{"compound": "Ga3Al5O12", "space_group": "R3", "system": "gap: HSE06, wavelength: 589, thickness: 500", "method": "r²SCAN with independent particles and HSE06's gap", "ion-clamped dielectric constant within the independent-particle approximation (IPA)": 3.19}
{"compound": "Na₂MgF₄", "space_group": "Pbam, orthorhombic", "system": "gap: HSE06, wavelength: 589, thickness: 500", "method": "r²SCAN with independent particles and HSE06's gap", "ion-clamped dielectric constant within the independent-particle approximation (IPA)": 1.80}
{"compound": "Ba2IrH5", "space_group": "Cc", "system": "gap: HSE06, wavelength: 589, thickness: 500", "method": "r²SCAN with independent particles and HSE06's gap", "ion-clamped dielectric constant within the independent-particle approximation (IPA)": 6.51}
{"compound": "ilmenite-type CuVO₃", "space_group": "R3̄, rhombohedral", "system": "gap: HSE06, wavelength: 589, thickness: 500", "method": "r²SCAN with independent particles and HSE06's gap", "ion-clamped dielectric constant within the independent-particle approximation (IPA)": 14.00}